First-principles data

According to r²SCAN, of the electrons alone, at long wavelengths, HfO(C4O4) in P4/m has a birefringence of 0.256 and a refractive index of 1.856.

At the HSE06 level, CsScSn in P4/nmm shows a calculated band gap of 1.2 eV.

According to r²SCAN+rVV10, Cs2HgS in P3m1 has a formation energy of -0.8 eV per atom.

According to PBEsol, NaCaC2 in Imm2 has a logarithmic mean energy of the phonons that couple of 24.9 meV and a product of λ and the phonons' mean square energy of 476 meV².

According to r2SCAN, ordered Hf0.2Zr0.8C in I4/m has a magnetic moment of 0.0 μB per atom.

According to r2SCAN, Nb2Pd3Se8 in Pbam has a magnetic moment of 0.0 μB per atom.

According to r²SCAN with spin-orbit coupling, BaPtGe3 in I4mm has a mean spin splitting at the Fermi level in r2SCAN of 118 meV.

According to r²SCAN+rVV10, Zr2BSb in P63/mmc has a formation energy of -0.8 eV per atom.

According to r²SCAN+rVV10, RbMo2SbO8 in P2/c has a magnetic moment of 0.0 μB per atom.

According to phonons alone in PBEsol, at 300 K, ordered W0.25Mo0.75C in P-6m2 has a mean free path of electrons at 300 K of 23.1 nm.

At the HSE06 level, ordered InOI0.5Br0.5 in Pmm2 shows a calculated least direct gap of 2.19 eV.

At the HSE06 level, NbO2(ClO2) in C2 shows a calculated least direct gap of 3.62 eV.

According to PET-OMat, Reuss's bound at 300 K (on a structure that the potential relaxed and DFT didn't), PrW4C4 in I4/m has a Reuss bulk modulus at 300 K by a learned potential of 180 GPa.

At the PBE level, LaCuZnP2 in P3m1 shows a volume of 20 Å³ per atom.

At the r2SCAN level, Li2HF in P3m1 shows a hydrostatic piezoelectric coefficient of 6.4 pC/N, a least principal strain coefficient in a field along the polar axis of -16.5 pC/N, a largest piezoelectric shear coefficient of 44.8 pC/N and a largest coupling of a shear thickness vibration of 34.8 %.

According to r2SCAN, PaNiTl in F-43m has a formation energy of -0.1 eV per atom.

According to r2SCAN, Cr8Al3B6 in Cmmm has a density of 5.61 g/cm³, an energy above competing phases of 45 meV/atom, a cohesive energy of 4.79 eV/atom and a states at Fermi level of 0.34 per eV per atom.

At the G0W0 with spin-orbit coupling level, Cs2AuN3 in P4/mbm shows a calculated band gap of 4.8 eV.

According to HSE06, BaYAgO3 in C2/m has a calculated least direct gap of 2.11 eV.

According to PBEsol, from the optical spectrum, CaInSn2 in P4/mmm (wavelength: 633, thickness: 10) has a plasma energy of the free electrons of 7.45 eV.

According to r2SCAN, NaHSO4·H2O in Cc (remark: without LO-TO splitting) has a highest zone-center phonon of 3612 cm⁻¹.

According to PBEsol, Th3InC in Pm-3m (wavelength: 450, thickness: 10) has a least plasma energy over polarisations of 4.32 eV, a reflectance at 450 nm of 62 %, a plasmonic quality −ε1/ε2 at 450 nm of 0.58, a lightness L* of 82, a redness a* of 2 and a yellowness b* of -1.

At the PBEsol level, AgCu2AsTe4 in I-42m shows a logarithmic mean energy of the phonons that couple of 7.3 meV and a product of λ and the phonons' mean square energy of 26 meV².

At the r2SCAN level, La2ZnSi3O10 in P-1 shows a static dielectric constant of 18.

At the r²SCAN+rVV10 with independent particles and G0W0's gap level, NaInTe2 in I4/mcm (remark: on G0W0's gap) shows a limiting solar efficiency of a film 500 nm thick of 6.3 % and an absorption coefficient at 1064 nm of 0.00 per μm.

At the r²SCAN+rVV10 level, LiCdSb in F-43m shows a static dielectric constant of 19.

At the HSE06 level, Zn2Ti3O8 in R-3m shows a calculated band gap of 3.6 eV.

According to r2SCAN, TlNbWO6 in R3m (remark: without LO-TO splitting) has a highest zone-center phonon of 951 cm⁻¹.

According to r2SCAN, Ba5In5Pb in P-6m2 has a density of 6.04 g/cm³, an energy above competing phases of 32 meV/atom, a cohesive energy of 2.91 eV/atom and a states at Fermi level of 0.35 per eV per atom.

According to r²SCAN+D4, Li5Ti2(N3)N4 in R-3m has a formation energy of -0.8 eV per atom.

According to r2SCAN, trirutile MgSb2O6 (remark: without LO-TO splitting) has a highest zone-center phonon of 799 cm⁻¹.

According to r2SCAN, AlAsO4 in P2/c (element: Al) has a field gradient Vzz at Al of -1.37 10²¹ V/m², an asymmetry η of the gradient at Al of 0.45, a quadrupole coupling of ²⁷Al of 4.87 MHz and a frequency of ²⁷Al's highest NQR line of 1.41 MHz.